| compound | symmetry | case | functional | remark | result |
|---|---|---|---|---|---|
| tetragonal AgInSn2 | P4/mmm, no. 123 | - | PBEsol | - | atomic volume 23.6 A^3/atom |
| (010) monoclinic CuInMgTe3 surface | Cm, no. 8 | 8.9 Å thick | LDA | - | ionization potential 5.19 eV |
| hexagonal AgSiSr | P6_3/mmc, no. 194 | substitutional calcium on the strontium site, 1 in every 8 substituted | PBEsol | - | density of states N(E) averaged over approximately EF ± 0.4 eV 0.703 states/eV per atom |
| (11-20) trigonal HgSeTeZn surface | P3m1, no. 156 | 8.6 Å thick | SevenNet-0 (machine-learned potential) | - | E_surf 0.08 J/m^2 |
| monoclinic Al2As5Ga6P3 | Pm, no. 6 | neutral antisite arsenic on the aluminum sublattice (site 1 of 2), 32-atom simulation cell, with respect to the elemental phases | mBEEF | doubtful: it includes the strain energy of another functional's geometry | defect formation enthalpy ΔHf 2.96 eV |
| BaSrAg2Te2F2 | P4mm | Cl substituting for F, 1 in 8 | HSE06 | - | calculated widest band gap in the vicinity of the Fermi level 2.253 eV; calculated HOMO-LUMO gap 2.253 eV |
| In3GaSe4 | R3m | Br substituting for Se (site 3 of 4), 1 in 16 | SOGGA11 | doubtful: the moment doesn't fit the electron count, so bands are partly filled on this k-mesh | total spin moment per cell 0.556 Bohr magnetons; largest on-site spin moment 0.050 Bohr magnetons |
| hexagonal AlNTi2 | P6_3/mmc, no. 194 | substitutional sodium on the aluminum site, 1 in every 8 substituted | r2SCAN | - | lattice parameter a 2.993 angstrom; unit cell dimension c 13.74 angstrom; mean distance between the dopant and its 12 nearest neighbours 2.955 angstrom; atomic volume change ΔΩ/Ω0 1.944 % |
| monoclinic AuCuF5 | C2/c, no. 15 | substitutional chromium on the copper site, 1 in every 4 substituted | rVV10 | - | lattice parameter a 6.520 angstrom; cell length b 8.214 angstrom; unit cell dimension c 7.096 angstrom; mean distance between the dopant and its 4 nearest neighbours 1.919 angstrom; atomic volume change ΔΩ/Ω0 -1.902 % |
| (11-20) hexagonal LaPRh surface | P6_3/mmc, no. 194 | 8.2 Å thick | HSE06 | - | density of states N(E) averaged over approximately EF ± 0.2 eV 0.394 states/eV per atom |
| (110) cubic CoGaMnRu surface | F-43m, no. 216 | 6.1 Å thick | PBEsol | - | density of states N(E) averaged over approximately EF ± 0.2 eV 1.132 states/eV per atom; spin polarization P close to the Fermi level 22.23 %; largest on-site spin moment 2.972 Bohr magnetons |
| V8GaC4 | P-1 | neutral C vacancy (site 1 of 2), 26-atom cell | r2SCAN+D3(BJ)-ATM | - | density of states N(E) averaged over approximately EF ± 0.4 eV 0.713 states/eV per atom |
| (100) tetragonal SeTe4Zn5 surface | I-4m2, no. 119 | 8.5 Å thick | LDA | - | CBM depth below vacuum 3.66 eV |
| tetragonal Ge3SrZn4 | P4/mmm, no. 123 | - | PBEsol | - | formation enthalpy -0.22 eV atom⁻¹ |
| (110) tetragonal AgIn5 surface | P4/mmm, no. 123 | 4.6 Å thick | r2SCAN+rVV10 | - | calculated E_gap 0.00 eV |
| orthorhombic Al3Ga3Sr4 | Amm2, no. 38 | - | PBEsol | - | density of states N(E) averaged over approximately EF ± 0.4 eV 0.651 states/eV per atom; G_Hill 25.99 GPa; polycrystalline Young's modulus (Hill) 63.49 GPa; ω_max(Γ) of the simulation cell 299.0 cm⁻¹; polycrystalline Poisson's ratio ν (Hill average) 0.222; longitudinal sound velocity vl (polycrystalline) 4.388 km/s |